Simulation summary

Calculations on GeSiN2O [Cm] (+1.5% [100] uniaxial strain) with PBEsol yield a conduction-band effective mass of 0.45 m0.
With revPBE, we obtain for LiAgCS3 [Cc] a conduction-band effective mass of 0.87 m0.
With LDA, we obtain for hexagonal InGaO3 (ε_biax = +2% in the (0001) plane) a conduction-band effective mass of 0.18 m0.
Calculations on Mg3Be3Zn2S8 [C2/m] (pressurized to 8 GPa) with WC yield a conduction-band effective mass of 0.37 m0.
Calculations on Ta3SbO10 [Pmm2] with PBE+U yield a conduction-band effective mass of 0.59 m0.
With PBEsol, we obtain for Cu2CaSnSe4 [I-42m] a conduction-band effective mass of 0.08 m0.
Calculations on GaB3N3P [Pmm2] (at 2 GPa) with GFN1-xTB (tight binding) yield a conduction-band effective mass of 0.63 m0.
With PBEsol, we obtain for MgZn5O6 [P3m1] (ε_biax = +2% in the (0001) plane) a conduction-band effective mass of 0.17 m0.
With PBE, we obtain for ZrSi5N8 [Pm] a conduction-band effective mass of 1.15 m0.
Calculations on cotunnite (PbCl2) [Pnma] (+0.75% biaxial strain in the (010) plane) with PBE (remark: doubtful) yield a conduction-band effective mass of 0.92 m0.
With PBE, we obtain for LaNbO4 [Pmc21] (on the lattice of YNbO4) a conduction-band effective mass of 2.67 m0.
With PBE, we obtain for Ba3ZrHf2O9 [P4/mmm] (ε_biax = +1% in the (001) plane) a conduction-band effective mass of 0.51 m0.
With PBE, we obtain for CsAu3O2 [P-3m1] (remark: doubtful) a conduction-band effective mass of 1.95 m0.
Calculations on KScZr2O6 [Amm2] with r2SCAN yield a conduction-band effective mass of 1.63 m0.
With PBEsol, we obtain for LaScO3 [P-3m1] a conduction-band effective mass of 1.66 m0.
Calculations on CuScSi2O6 [C2/c] with PBEsol yield a conduction-band effective mass of 0.77 m0.
With PBE, we obtain for CdTiSi2O7 [C2] (remark: doubtful) a conduction-band effective mass of 2.24 m0.
Calculations on B2 CsBr (pressurized to 4 GPa) with PBE+D3(BJ) yield a conduction-band effective mass of 0.49 m0.
In the lab, unstrained SiC (3C, F-43m) shows an electron mass of 0.32 m_e (conductivity). Calculations on zinc-blende SiC (ε_biax = +0.5% in the (001) plane) with PBEsol+D3 yield a conduction-band effective mass of 0.29 m0.
Calculations on InGaAl2O6 [Cm] with LDA yield a conduction-band effective mass of 0.31 m0.
With PBEsol, we obtain for SrAl2HfO6 [P4/mmm] a conduction-band effective mass of 0.54 m0.
With GLLB-SC, we obtain for InGa3Se4 [Cm] a conduction-band effective mass of 0.14 m0.
Calculations on ZnSn3O4 [P4mm] with PBEsol yield a conduction-band effective mass of 0.51 m0.
Calculations on Zr3Si5C8 [P-4] with LDA yield a conduction-band effective mass of 0.43 m0.
With PBEsol, we obtain for Tl2ClBr [Imma] a conduction-band effective mass of 0.33 m0.
With PBEsol, we obtain for Pb2ZrTiO6 [I4/m] (remark: doubtful) a conduction-band effective mass of 0.79 m0.
With PBE, we obtain for NiPO3 [C2/m] (remark: doubtful) a conduction-band effective mass of 5.42 m0.
With LDA, we obtain for SnSi4C5 [R3m] (+1% biaxial strain in the (10-10) plane) (remark: doubtful: the gap is so narrow that the bands may be inverted) a conduction-band effective mass of 0.31 m0.
Calculations on a two-dimensional crystal of In2SbI with vdW-DF-C09 yield a conduction-band effective mass of 0.67 m0.
Calculations on tetragonal K2SnCl6 [P4/mnc] (+1.5% [001] uniaxial strain) with LDA yield a conduction-band effective mass of 0.56 m0.
With PBE, we obtain for Mg3Zn2O5 [R-3m] a conduction-band effective mass of 0.29 m0.
Calculations on Mg2GeSnN4 [Pc] with PBE+D3(BJ) yield a conduction-band effective mass of 0.20 m0.